Calculated properties

Q: What does LDA give for BaSrCuP2 [Cmc21] (+2% biaxial strain in the (001) plane)?
A: The D(E) averaged from about 0.2 eV below to about 0.2 eV above EF is 0.633 states/eV per atom.

Task: estimate the SCAN result for Hf4Nb4Mo [No. 139].
Answer: D(E) averaged from about 0.2 eV below to about 0.2 eV above EF 1.414 states/eV per atom

Task: estimate the rVV10 result for TiMo3 [R-3m].
Answer: D(E) averaged from about 0.2 eV below to about 0.2 eV above EF 0.824 states/eV per atom and mean Fermi velocity ⟨vF⟩ 5.199 10⁵ m/s

Task: estimate the BEEF-vdW result for Cu3AsS4 [No. 215] (-2% biaxial strain in the (111) plane).
Answer: D(E) averaged from about 0.2 eV below to about 0.2 eV above EF 0.388 states/eV per atom, strain energy 6.137 meV per atom and half-trace of the in-plane stress tensor (compression negative) -2.571 GPa

Task: estimate the r2SCAN result for FeAlSn [No. 107].
Answer: D(E) averaged from about 0.2 eV below to about 0.2 eV above EF 0.168 states/eV per atom, mean Fermi velocity ⟨vF⟩ 6.657 10⁵ m/s, DOS spin polarization near EF 93.86 % and largest local magnetic moment (spin contribution) 1.396 Bohr magnetons

Q: What does PBEsol give for Co5Ir2 [No. 12]?
A: The D(E) averaged from about 0.2 eV below to about 0.2 eV above EF is 1.589 states/eV per atom, the DOS spin polarization near EF is 0.59 % and the largest local magnetic moment (spin contribution) is 0.978 Bohr magnetons.

Q: What does OFR2 give for TaAl2 [No. 181]?
A: The D(E) averaged from about 0.2 eV below to about 0.2 eV above EF is 0.665 states/eV per atom.

Task: estimate the r2SCAN result for MnCr2PbSe6 [No. 146].
Answer: D(E) averaged from about 0.2 eV below to about 0.2 eV above EF 0.298 states/eV per atom, DOS spin polarization near EF 79.47 % and largest local magnetic moment (spin contribution) 3.842 Bohr magnetons

Task: estimate the AM05 result for Mg2NiAl [No. 194] (+1.5% uniaxial strain along [1-100], other dimensions held).
Answer: D(E) averaged from about 0.2 eV below to about 0.2 eV above EF 0.357 states/eV per atom

Task: estimate the LDA+SOC result for Ni3Sb [No. 194].
Answer: D(E) averaged from about 0.2 eV below to about 0.2 eV above EF 0.777 states/eV per atom

Task: estimate the LDA result for Ta2ReS2Se4 [No. 156].
Answer: D(E) averaged from about 0.2 eV below to about 0.2 eV above EF 0.703 states/eV per atom

Q: What does LDA give for Sc3SnO [No. 221]?
A: The D(E) averaged from about 0.2 eV below to about 0.2 eV above EF is 0.912 states/eV per atom.